clean W(110) surface, reaction Hf(NMe2)4 → Hf(NMe2)3* + NMe2* (Hf(NMe2)4 = tetrakis(dimethylamido)hafnium) at a full inhibitor layer of methoxytrimethylsilane (bound by SiMe3(OMe) → SiC4H11O* + ½ H2; 2.7 per nm²), 1.48 nm² supercell by r²SCAN+rVV10 (remark: the inhibitors move aside, over an unknown barrier) → Bader charge of the reacting W atom at the transition state 0.32 e, Bader charge of the reacting Hf atom at the transition state 2.40 e, Bader charge of the reacting N atom at the transition state -1.18 e